Calculated properties

Within phonons alone in PBEsol, with the spins held in order, at 300 K, Gd2Fe3Ni7 (space group P2/m) is found to have a phonon-limited electron mean free path at 300 K of 13.5 nm and an intrinsic (phonon-limited) resistivity ρ at 300 K of 18.19 μΩ·cm.
FeCoNi₂ intermetallic (space group Pmmn) was studied in phonons alone in PBEsol, with the spins held in order, at 300 K, where its phonon-limited electron mean free path at 300 K equals 57.4 nm and its intrinsic (phonon-limited) resistivity ρ at 300 K equals 2.58 μΩ·cm.
Within phonons alone in PBEsol, with the spins held in order, at 300 K, Co13Ga3 (space group Amm2) is found to have a phonon-limited electron mean free path at 300 K of 19.3 nm and an intrinsic (phonon-limited) resistivity ρ at 300 K of 10.43 μΩ·cm.
Within phonons alone in PBEsol, with the spins held in order, at 300 K, hexagonal silver nickelate (space group P6₃/mmc) is found to have a phonon-limited electron mean free path at 300 K of 1.6 nm and an intrinsic (phonon-limited) resistivity ρ at 300 K of 149.30 μΩ·cm.
Within phonons alone in PBEsol, with the spins held in order, at 300 K, MnFeNi₆ intermetallic (space group P-6m2) is found to have a phonon-limited electron mean free path at 300 K of 29.4 nm and an intrinsic (phonon-limited) resistivity ρ at 300 K of 6.07 μΩ·cm.
Co₂Ni intermetallic (space group Pnma) was studied in phonons alone in PBEsol, with the spins held in order, at 300 K, where its phonon-limited electron mean free path at 300 K equals 68.2 nm and its intrinsic (phonon-limited) resistivity ρ at 300 K equals 2.14 μΩ·cm.
Within phonons alone in PBEsol, with the spins held in order, at 300 K, ScMnPt₂ intermetallic (space group P4/mmm) is found to have a phonon-limited electron mean free path at 300 K of 16.4 nm and an intrinsic (phonon-limited) resistivity ρ at 300 K of 12.62 μΩ·cm.
Within phonons alone in PBEsol, with the spins held in order, at 300 K, yttrium manganese silicide (YMn₂Si₂) (space group I4/mmm) is found to have a phonon-limited electron mean free path at 300 K of 6.7 nm and an intrinsic (phonon-limited) resistivity ρ at 300 K of 29.63 μΩ·cm.
Within phonons alone in PBEsol, with the spins held in order, at 300 K, Co₄Pt₅ intermetallic (space group I4/mmm) is found to have a phonon-limited electron mean free path at 300 K of 23.9 nm and an intrinsic (phonon-limited) resistivity ρ at 300 K of 6.77 μΩ·cm.
Within phonons alone in PBEsol, with the spins held in order, at 300 K, CoNi₂ intermetallic (space group Cmcm) is found to have a phonon-limited electron mean free path at 300 K of 62.1 nm and an intrinsic (phonon-limited) resistivity ρ at 300 K of 2.22 μΩ·cm.
Within phonons alone in PBEsol, with the spins held in order, at 300 K, iron boride (Fe₅B₆) (space group Cmmm) is found to have a phonon-limited electron mean free path at 300 K of 3.1 nm and an intrinsic (phonon-limited) resistivity ρ at 300 K of 45.76 μΩ·cm.